Simulation summary

When Ti2N (R-3m) is calculated with DFT (r2SCAN), the σ_abs/V for a small spherical nanoparticle in water at λ = 400–700 nm is 15 μm²/μm³ and the σ_abs/V for a small spherical nanoparticle in water at λ = 700–1350 nm is 5.7 μm²/μm³. When GaSc2As (Cmcm) is calculated with DFT (r2SCAN), the maximum ρλ over the transport axes is 86.6 ×10⁻¹⁶ Ω m².